Computed values

vdW-DF3-opt1 run on NbRhPtCu (I-4m2) (remark: doubtful: it includes the strain energy of another functional's geometry) finished: formation energy from the elements = -0.51 eV atom⁻¹
HSE06 hybrid DFT run on L12 NbIr3, substitutional Cr on the Ir site, substituted fraction x = 1/24 finished: DOS within ~0.4 eV of E_F = 0.252 states/eV per atom, DOS spin polarization near E_F = -2.12 %, total spin moment m_s of the cell = 3.03 Bohr magnetons, highest spin moment of any atom = 3.180 Bohr magnetons